First-principles data

| Crystal | Space group | experiment | Method | Remark | E_f [eV per atom] |
|---|---|---|---|---|---|
| In3B2SbAs4 | No. 44 | - | r2SCAN | - | 0.10 |
| K4Mg4As2BiSb | No. 107 | - | LDA | doubtful: it includes the strain energy of another functional's geometry | -0.63 |
| HgMg3S4 | No. 160 | - | HSE06 | doubtful: it includes the strain energy of another functional's geometry | -1.21 |
| CSi5 | No. 13 | - | r2SCAN | - | 0.15 |
| Zr2WSi2 | No. 127 | - | PBEsol | - | -0.81 |
| KRuO3 | No. 148 | - | PBEsol | - | -1.30 |
| MnCu4Hg5 | P4/mmm | - | MS-PBEl | doubtful: it includes the strain energy of another functional's geometry | 0.11 |
| CaPdSn6 | No. 123 | - | PBEsol | - | -0.27 |
| LaNaSeSO8 | No. 156 | - | TM | doubtful: it includes the strain energy of another functional's geometry | -1.86 |
| Li2MgBr4 | No. 65 | - | LDA | - | -1.89 |
| SrLaGaO4 | No. 107 | - | r2SCAN | - | -2.99 |
| Cu2Te | No. 14 | Cu2Te (phase not stated): formation enthalpy -10 kcal/mol (298 K) | vdW-DF3-opt2 | - | 0.06 |